DFT results

Crystal	Space group	System	Functional	Electronic density of states near the Fermi level (within about 0.4 eV) [states/eV per atom]
trigonal HfZrCN	P3m1, no. 156	2 + 2 superlattice	LDA	0.251
W3Re	P42/mmc	-	r2SCAN	0.678